According to r²SCAN, P on Si's site next to a vacancy of Si in 4H-SiC [P63mc] (in its lowest form at each charge) (remark: not checked against measurements) has an algebraically smallest eigenvalue of Pij, the elastic dipole tensor, in the -2 charge state with EF at the valence-band edge (positive if the crystal expands) of -3.4 eV, an intermediate principal component of the defect elastic dipole in charge state -2, Fermi energy at the valence-band maximum, positive for a defect that expands the host of 0.7 eV and a largest eigenvalue of the defect force-dipole tensor at charge -2, with the Fermi level at the valence band edge (positive when the defect expands the lattice) of 8.8 eV.
At the DD-r2SCAN level, Ca on the Al site adjacent to Ca on the Al site in alpha-Al2O3 (in its lowest form at each charge) (remark: not checked against measurements) shows an algebraically smallest eigenvalue of Pij, the elastic dipole tensor, in the 0 charge state (positive if the crystal expands) of 31.0 eV, an intermediate principal elastic dipole component, charge 0 (sign convention: positive = expansive) of 42.9 eV and a maximum eigenvalue of the elastic dipole tensor Pij for q = 0 (positive = expansive) of 54.3 eV.
At the HSE06 level, Sc on Hf's site next to Si on Hf's site in HfO2 [Pca21] (in its lowest form at each charge) (remark: the supercell may bias an open shell's anisotropy; not checked against measurements) shows an algebraically smallest eigenvalue of Pij, the elastic dipole tensor, in the -2 charge state with EF at the valence-band edge (positive if the crystal expands) of 2.5 eV, an intermediate principal component of the defect elastic dipole in charge state -2, Fermi energy at the valence-band maximum, positive for a defect that expands the host of 7.1 eV and a largest eigenvalue of the defect force-dipole tensor at charge -2, with the Fermi level at the valence band edge (positive when the defect expands the lattice) of 10.5 eV.
According to HSE06, interstitial Ga adjacent to Cd on the Ga site in α-GaN (in its lowest form at each charge) (remark: not checked against measurements) has an algebraically smallest eigenvalue of Pij, the elastic dipole tensor, in the 0 charge state (positive if the crystal expands) of 21.6 eV, an intermediate principal elastic dipole component, charge 0 (sign convention: positive = expansive) of 27.2 eV and a maximum eigenvalue of the elastic dipole tensor Pij for q = 0 (positive = expansive) of 46.6 eV.
According to r²SCAN, a Si-on-Hf antisite defect adjacent to N on the O site in zircon-type HfSiO4 (in its lowest form at each charge) (remark: not checked against measurements) has an algebraically smallest eigenvalue of Pij, the elastic dipole tensor, in the -1 charge state with EF at the valence-band edge (positive if the crystal expands) of -15.4 eV, an intermediate principal component of the defect elastic dipole in charge state -1, Fermi energy at the valence-band maximum, positive for a defect that expands the host of -6.5 eV and a largest eigenvalue of the defect force-dipole tensor at charge -1, with the Fermi level at the valence band edge (positive when the defect expands the lattice) of 6.9 eV.
According to HSE06, B on Si's site next to a vacancy of O in Si2N2O [Cmc21] (in its lowest form at each charge) (remark: the supercell may bias an open shell's anisotropy; not checked against measurements) has an algebraically smallest eigenvalue of Pij, the elastic dipole tensor, in the 0 charge state (positive if the crystal expands) of -6.7 eV, an intermediate principal elastic dipole component, charge 0 (sign convention: positive = expansive) of -3.9 eV and a maximum eigenvalue of the elastic dipole tensor Pij for q = 0 (positive = expansive) of 0.7 eV.
According to r²SCAN, Ti on the Si site adjacent to P on the Si site in beta-Si3N4 [P6_3/m] (in its lowest form at each charge) (remark: the supercell may bias an open shell's anisotropy; not checked against measurements) has an algebraically smallest eigenvalue of Pij, the elastic dipole tensor, in the -2 charge state with EF at the valence-band edge (positive if the crystal expands) of 12.8 eV, an intermediate principal component of the defect elastic dipole in charge state -2, Fermi energy at the valence-band maximum, positive for a defect that expands the host of 13.7 eV and a largest eigenvalue of the defect force-dipole tensor at charge -2, with the Fermi level at the valence band edge (positive when the defect expands the lattice) of 27.5 eV.
According to HSE06, Ti on the Hf site adjacent to La on the Hf site in HfZrO4 [Pc] (an ordered alloy, in its lowest form at each charge) (remark: the pair may not be bound; the supercell may bias an open shell's anisotropy; not checked against measurements) has an algebraically smallest eigenvalue of Pij, the elastic dipole tensor, in the -2 charge state with EF at the valence-band edge (positive if the crystal expands) of 12.8 eV, an intermediate principal component of the defect elastic dipole in charge state -2, Fermi energy at the valence-band maximum, positive for a defect that expands the host of 19.5 eV and a largest eigenvalue of the defect force-dipole tensor at charge -2, with the Fermi level at the valence band edge (positive when the defect expands the lattice) of 26.7 eV.
According to DD-r2SCAN, N on P's site next to Zn on Ga's site in zinc-blende GaP [F-43m] (in its lowest form at each charge) (remark: not checked against measurements) has an algebraically smallest eigenvalue of Pij, the elastic dipole tensor, in the -1 charge state with EF at the valence-band edge (positive if the crystal expands) of -12.9 eV, an intermediate principal component of the defect elastic dipole in charge state -1, Fermi energy at the valence-band maximum, positive for a defect that expands the host of -12.9 eV and a largest eigenvalue of the defect force-dipole tensor at charge -1, with the Fermi level at the valence band edge (positive when the defect expands the lattice) of -11.7 eV.
According to HSEsol, Li on the Be site adjacent to F on the O site in α-BeO (in its lowest form at each charge) (remark: not checked against measurements) has an algebraically smallest eigenvalue of Pij, the elastic dipole tensor, in the 0 charge state (positive if the crystal expands) of 6.4 eV, an intermediate principal elastic dipole component, charge 0 (sign convention: positive = expansive) of 7.3 eV and a maximum eigenvalue of the elastic dipole tensor Pij for q = 0 (positive = expansive) of 7.9 eV.
According to r²SCAN, Zr on the Ga site adjacent to N on the O site in monoclinic Ga2O3 (in its lowest form at each charge) (remark: the pair may not be bound; not checked against measurements) has an algebraically smallest eigenvalue of Pij, the elastic dipole tensor, in the +2 charge state with EF at the valence-band edge (positive if the crystal expands) of -0.8 eV, an intermediate principal component of the defect elastic dipole in charge state +2, Fermi energy at the valence-band maximum, positive for a defect that expands the host of 16.6 eV and a largest eigenvalue of the defect force-dipole tensor at charge +2, with the Fermi level at the valence band edge (positive when the defect expands the lattice) of 17.0 eV.
At the DD-r2SCAN level, an Al monovacancy adjacent to Zn on the Al site in wurtzite AlN (in its lowest form at each charge) (remark: the pair may not be bound; not checked against measurements) shows an algebraically smallest eigenvalue of Pij, the elastic dipole tensor, in the -2 charge state with EF at the valence-band edge (positive if the crystal expands) of -2.7 eV, an intermediate principal component of the defect elastic dipole in charge state -2, Fermi energy at the valence-band maximum, positive for a defect that expands the host of 19.2 eV and a largest eigenvalue of the defect force-dipole tensor at charge -2, with the Fermi level at the valence band edge (positive when the defect expands the lattice) of 22.4 eV.
According to r²SCAN, a substitutional Pt dopant adjacent to a substitutional B dopant in diamond cubic Si [Fd-3m] (in its lowest form at each charge) has an algebraically smallest eigenvalue of Pij, the elastic dipole tensor, in the +1 charge state with EF at the valence-band edge (positive if the crystal expands) of -11.6 eV, an intermediate principal component of the defect elastic dipole in charge state +1, Fermi energy at the valence-band maximum, positive for a defect that expands the host of -11.6 eV and a largest eigenvalue of the defect force-dipole tensor at charge +1, with the Fermi level at the valence band edge (positive when the defect expands the lattice) of -11.3 eV.
According to r²SCAN, N on O's site next to Zr on Si's site in alpha-quartz SiO2 [P3221] (in its lowest form at each charge) (remark: the pair may not be bound; the supercell may bias an open shell's anisotropy; not checked against measurements) has an algebraically smallest eigenvalue of Pij, the elastic dipole tensor, in the 0 charge state (positive if the crystal expands) of 0.1 eV, an intermediate principal elastic dipole component, charge 0 (sign convention: positive = expansive) of 6.2 eV and a maximum eigenvalue of the elastic dipole tensor Pij for q = 0 (positive = expansive) of 11.6 eV.
At the PBEsol level, an As monovacancy adjacent to Se on the As site in zinc-blende GaAs (in the lowest form on its migration path) (remark: a rival form or path lies close; the same calculation in r2SCAN missed its lab check) shows an algebraically smallest eigenvalue of Pij, the elastic dipole tensor, in the -2 charge state with EF at the valence-band edge (positive if the crystal expands) of -13.3 eV, an intermediate principal component of the defect elastic dipole in charge state -2, Fermi energy at the valence-band maximum, positive for a defect that expands the host of -1.8 eV and a largest eigenvalue of the defect force-dipole tensor at charge -2, with the Fermi level at the valence band edge (positive when the defect expands the lattice) of -0.2 eV.